Calculated properties

Formula, Symmetry, System, Theory, Remark, Formation energy [eV per atom]
CrMnTe2, Pmma, started as Pmc21, DFT (PBE), -, -0.07
Ag4Cr2O5 (silver chromium oxide), #70, -, PBE+U, -, -1.03
intermetallic Ni5Cd4Ga, #83, -, DFT (PBEsol), doubtful: it includes the strain energy of another functional's geometry, -0.06
Ag6SnSb (silver tin antimonide), #25, -, DFT (PBE), -, 0.00
ordered WS1.75Se0.25, #8, -, MACE-MPA-0+D3(BJ) (machine-learned potential), -, -0.91
InLiO (indium lithium oxide), #123, -, DFT (PBE), -, -1.11
Zr2Nb3C2N3, I4mm, -, DFT (PBE), -, -1.07
intermetallic AgCuCoSn, #216, -, DFT (PBE), -, 0.21